Computed values

According to r2SCAN+rVV10, rhombohedral Ba2AuZn [R3m] has a relaxation strain of the exfoliated layer of 0.4 %, a bulk interlayer spacing of 8.33 Å and a shortest distance between atoms in adjacent layers of 4.93 Å. At the r2SCAN+rVV10 with HSE06 band edges level, the Tm_Mo defect in 3R-MoTe2 (remark: further charges may be stable) shows a number of unpaired non-4f electrons (q = 0) of 3 and a number of unpaired non-4f electrons (q = -1) of 2. According to r²SCAN, the monoclinic Ti5NbO12(010) surface [C2/m] (top layer 3 O, then Ti5NbO6) has a surface formation energy of 0.60 J/m2. At the r²SCAN level, the cubic Laves phase EuPt2(111) surface (top layer Pt, then Eu) shows a work function φ of 3.60 eV. According to r2SCAN+rVV10, HfPoS [P3m1] has an exfoliation energy normalised by in-plane area of 19.1 meV/Å², an exfoliation energy per atom of 80 meV atom⁻¹, a monolayer density of states at the Fermi level of 0.25 per eV per atom, a band overlap energy of an isolated layer of 0.22 eV and a vacuum potential jump across the isolated layer of 0.36 eV. According to HSE, the trigonal SrMg2As2(0001) surface [P-3m1] (top layer Mg, then As, from the bulk band edges) has a CBM depth below vacuum of 2.16 eV. At the HSE level, a vacancy of As next to a vacancy of B in cubic BAs [F-43m] (remark: v_As–v_B(-1) can rearrange into a lower defect; v_As–v_B can rearrange into a lower defect; v_As(0) can rearrange into a lower defect) shows an Eb (> 0 is attractive) for V_As× + V_B′ -> (V_As-V_B)′ of 2.62 eV. At the r²SCAN level, the monoclinic KDy(SO4)2·H2O(011) surface [P2_1/c] (top layer H, then 2 O (out of O2H), a half-occupied layer of K2O2H2, H (out of O2H) and O) shows a perpendicular relaxation of the outermost hydrogen atoms away from the slab's central plane of -0.72 Å. According to r2SCAN with HSE06 band edges, the O_i defect in anhydrite II (CaSO4) has a ZPL energy for hole capture by the -2 charge state of 4.51 eV, a reorganisation energy λ for hole capture by a centre of charge -2 of 2.04 eV, a mean phonon energy ħω for hole capture at q = -2 of 39 meV, a classical barrier for nonradiative hole capture in charge state -2 of 0.75 eV, an emission maximum assuming radiative hole capture by a center of charge -2 of 2.47 eV and an emission linewidth at 300 K for hole capture by the -2 charge state of 0.83 eV. At the HSE level, the Li_Zn defect in cubic Zn3BeSe4 [P-43m] (remark: further charges may be stable) shows an ε(0/-) − Ev of 0.15 eV and an Ec − ε(0/-) of 2.84 eV. At the HSE level, the rhombohedral Sr2Ca(PO4)2(01-15) surface [R-3m] (top layer O, then 2 O, from the bulk band edges) shows an E_vac − E_VBM of 7.71 eV. According to r²SCAN, a dilute Sn impurity in orthorhombic Mo2C (remark: it replaces Mo) has a solution energy at the solubility limit of 3.09 eV and a solute misfit volume of 4.7 Å³ per solute atom. According to r2SCAN+U+rVV10, the triclinic CoPO3F·3H2O(11-1) surface [P-1] (top layer 2 H, then a half-occupied layer of O, a half-occupied layer of O and PO2FH2) has a directionally averaged tensile surface stress of 0.4 N/m. According to DD-RSH-CAM, the C_O defect in α-Bi2O3 (site multiplicity 4, Wyckoff letter e, coordinates 0.28 0.2 0.21) (remark: further charges may be stable) has an ε(4+/3+) − Ev of 1.70 eV, an Ec − ε(4+/3+) of 2.19 eV, an ε(3+/2+) − Ev of 2.01 eV, an Ec − ε(3+/2+) of 1.88 eV, an ε(2+/2-) − Ev of 2.34 eV and an Ec − ε(2+/2-) of 1.55 eV. According to r²SCAN, the neutral V_Si defect in triclinic Ni7PdSi8 [P-1] (Si-rich chemical potentials, position 2i, (x, y, z) = (0.21, 0.62, 0.13)) has an E_form of 1.25 eV. At the r2SCAN with HSE06 band edges level, Si vacancy in Ag6SiO4(SeO4) [I41/amd] (in equilibrium with the phases into which the crystal would decompose) shows an E_form at the VBM (q = +1) of 4.57 eV, an E_form at the VBM (q = 0) of 3.78 eV and an E_form at the VBM (q = -1) of 5.09 eV.